TeOBr₄ (No. 87) was studied in DFT-HSE06 (remark: doubtful), where its hole effective mass (harmonic mean over directions) equals 1.927 mₑ. Within DFT-PBEsol, TaCuB (No. 63) (at 8 GPa) is found to have an electronic density of states near the Fermi level (within about 0.2 eV) of 0.348 states/eV per atom.